Calculated properties

a-GeSe, reaction Ge-Ge + HCl → Ge-Cl + H-Ge of one molecule with one Ge-Ge bond, in the reacted configuration of a chosen 2.47 Å Ge–Ge bond whose attacked Ge is bonded to 2 Se and 2 Ge and whose leaving Ge is bonded to 2 Se and 2 Ge at 91°, 102° and 151° to it / r2SCAN+rVV10 (remark: a learned potential made the glass) / Ge–Ge distance between the attacked center and the leaving atom: 3.20 Å / internuclear distance r between the attacked germanium and the chlorine of the attacking molecule: 2.25 Å / distance between the attacking molecule's chlorine and the transferring hydrogen: 2.80 Å / distance of the transferred hydrogen atom from the leaving germanium atom: 1.61 Å